Task: estimate the r2SCAN result for Bi6WO12 [#148].
Answer: average longitudinal optical (LO) phonon energy 57 meV

Q: What does r2SCAN give for Ti2Ni2GaBi [#122]?
A: The average longitudinal optical (LO) phonon energy is 35 meV.